First-principles data

With DFT-r2SCAN, we obtain for tetragonal strontium nickel platinum antimonide (Sr₂NiPt₃Sb₄) [P4̄m2] a real part of the relative permittivity at 633 nm of -3.0 and an imaginary permittivity ε″ at 633 nm of 11.